Q: What does BLYP give for tetragonal RuNiLaSi₂ (I4̄m2)?
A: The density of states within about 0.2 eV of the Fermi energy is 0.582 states/eV per atom.

Task: estimate the hybrid DFT (HSE06) result for CaCu5-type Pt₅Sr (biaxial ε_∥ = -2.4%, (101̄0) plane).
Answer: lowest ω_opt(Γ) (< 0 if imaginary) 69.36 1/cm